Computed values

When tetragonal silver thiogallate (AgGaS₂) (space group I4̄2d) (using the AgGaSe₂ cell parameters) is calculated with PBEsol, the theoretical energy band gap is 0.55 eV. When unstrained AgGaS2 (chalcopyrite, I-42d) is measured, the band gap is 2.68 eV.
We ran PBE+D3(BJ) on trigonal Bi₂SbTe₃ (space group P3m1) ([11̄00] axis strained uniaxially by -1.2%) and found that its strain energy is 0.736 meV atom⁻¹ and its uniaxial stress (+ tensile, − compressive) is -0.590 GPa.
When Mg2GdCd5 (space group Cmcm) is calculated with PBE+U, the a-axis length is 7.700 Å, the b-axis length is 10.16 Å and the unit-cell edge length c is 9.648 Å.
We ran PBE+D3(BJ) on hexagonal NbReS₂Te₂ (space group P6̄m2) (at a pressure of 3 GPa) and found that its (V − V_0)/V_0 is -5.302 %.
We ran PBEsol on V3Ta3C4 (space group P-3m1) (at 5 GPa) and found that its electronic density of states near the Fermi level (within about 0.2 eV) is 0.599 states/eV per atom, its spin polarization ratio near the Fermi energy is -0.13 % and its largest local magnetic moment (spin contribution) is 0.497 Bohr magnetons.
When tetragonal tungsten(VI) oxide (space group P4/nmm) ([001], [110] shear strain component = +1.5%) is calculated with WC (remark: doubtful), the directionally averaged hole effective mass (harmonic mean) is 1.683 m_0.
We ran vdW-DF-C09 on a nanosheet of phosphorus (P) (+0.8% in-plane biaxial strain) and found that its theoretical energy band gap is 0.80 eV.
We ran PBEsol on Sr10Ge3Si3 (space group F222) and found that its volume is 31.4 Å^3/atom.